DFT results

Calculations on the etch step *AlF + HF(g) → *AlF-F + H (on 1 N) (HF splitting its H-F bond) on AlN(0001), with three F for every four top Al atoms (at a site with one Al that starts bonded to F at 1.67, N at 1.91, N at 1.93 and N at 1.93 Å, 1.00 nm² cell) with r²SCAN+rVV10 (remark: the polar slab has an unscreened field) yield a change in the slab's outward dipole per simulation cell from the unreacted surface to the products before desorption of 0.06 e Å.

With r²SCAN+rVV10, we obtain for the etch step (*N)2(*NH)SiF + HF(g) + H2O(g) → (*N)(*NH)SiF2 + *NH + H2O(g) (HF breaking the Si-N back bond (to *N), with H2O as the proton's relay) on β-Si3N4(0001) surface with 6.0 F atoms and 6.0 NH groups per nm² (computational cell spanning 1.50 nm² in the surface plane) a Δμ⊥ per cell (outward positive, post-step minus pre-step surface, any gas product gone) of 0.02 e Å.

Calculations on the etch step (*Si)(*SiH)2SiF + HF(g) + NH3(g) → (*SiH)2SiF2 + *SiH + NH3(g) (HF breaking the Si-Si back bond, with NH3 as the proton's relay) on Si(110), with one H on each top Si atom (1.25 nm² cell) with r²SCAN+rVV10 yield a Δμ⊥ per cell (outward positive, post-step minus pre-step surface, any gas product gone) of -0.15 e Å.

With r²SCAN+rVV10, we obtain for the etch step (*O)SiF3 + HF(g) + NH3(g) → *OH + NH3(g) + SiF4(g) (HF breaking the last Si-O back bond, with NH3 as the proton's relay; once the site has reacted with 2 HF) on amorphous SiO2 with a surface F coverage of 4.1 nm⁻² (four-coordinate Si site, Si-F = 1.56/1.57/1.57 Å and Si-O = 1.60 Å in the initial state, 1.60 Å bond dissociates, 1.45 nm² periodic cell) (remark: one patch of a glass that a learned potential made; one site of one small amorphous model; the saddle covers only a later part of the step; the surface is metastable, as it has a lower form) a change in surface-normal dipole per cell at the TS vs. the pre-reaction surface (outward positive) of 0.60 e Å.